Calculated properties

With r2SCAN+rVV10, we obtain for anhydrous lithium hydroxide [#129] an area-normalized exfoliation energy of 20.1 meV Å⁻².
With r2SCAN+rVV10, we obtain for zinc aluminum telluride [#121] a magnetic moment of 0.00 μB per atom.
Calculations on BaCa2F6 [Immm] with DFT-HSE06 yield a computed band gap of 8.92 eV.
Calculations on CsRb2Au2Br [Cmcm] with r2SCAN+rVV10 yield a heat of formation of -0.81 eV per atom.